DFT results

r²SCAN gives Pd2Pt4Bi [C2/m] an occupation n_6p per Bi atom of 3.0 and an occupied Bi 6p band centre relative to E_F of -4.75 eV.

r2SCAN+rVV10 gives C8H12Cd2O11 [P-1] an occupation n_2p per O atom of 4.9 and an occupied O 2p band center relative to the valence band maximum of -3.30 eV.